Computed values

orthorhombic Ca2Si
functional: HSE
computed band gap: 0.67 eV
lab value: band gap = 0.9 eV (298 K, from conductivity slope or optical absorption edge, not stated which)

MoNaO3F (space group Pnma, #62)
functional: HSE
electronic permittivity: 2.95
lowest optical vibration at Γ: 27 cm⁻¹
highest vibration at Γ, with the longitudinal shift: 1060 cm⁻¹

K3HTe (space group Pm-3m, #221)
functional: HSE
computed band gap: 3.86 eV

CuLi5I3Br3 (space group P31m, #157)
functional: r²SCAN+D4
remark: or more
hole mass in the heaviest direction: 50 mₑ